DFT results

SevenNet-l3i5 (machine-learned potential) gives CaPbSn2O6 (space group Fm-3m) a total-energy difference E − E_Pmm2 of 29.35 meV per atom.